First-principles data

rev-vdW-DF2 run on A15 IrNb3, germanium substitutional on niobium, 1 out of 24 finished: DOS near EF (about ±0.4 eV) = 0.740 states/eV per atom
DFT-PBEsol run on monoclinic Sn4Cu6Ag5Ni in Pm, neutral tin monovacancy (next to 8 Ag and 4 Cu), cell size N_atoms = 32 finished: DOS near EF (about ±0.4 eV) = 0.347 states/eV per atom